According to HSE06 hybrid DFT, a neutral $\mathrm{V_{Rh}}$ center (next to 4 Mg, 6 Rh and 4 Ti) in intermetallic MgTi$_{2}$Rh$_{3}$ (P4/mmm) (24-atom simulation cell, with respect to the elemental phases) (remark: doubtful: it includes the strain energy of another functional's geometry) has an energy of formation of 2.75 eV. According to rSCAN, a neutral $\mathrm{V_{Ni}}$ center in intermetallic SrNi$_{2}$Al$_{9}$ (P6/mmm) (24-atom simulation cell, with respect to the elemental phases) (remark: doubtful: it includes the strain energy of another functional's geometry) has an energy of formation of 2.08 eV. At the HSE06 hybrid DFT level, a neutral Cs vacancy in CsCu3S2 (P-3m1) (36-atom cell, from the pure elements) (remark: doubtful: it includes the strain energy of another functional's geometry) shows an energy of formation of 3.82 eV. According to MS-PBEl, a neutral $\mathrm{H_{i}}$ center in yttrium aluminum nitride (Y$_{6}$Al$_{2}$N) (Fm$\bar{3}$m) (36-atom simulation cell, with respect to the elemental phases) (remark: doubtful: it includes the strain energy of another functional's geometry) has an energy of formation of -0.76 eV.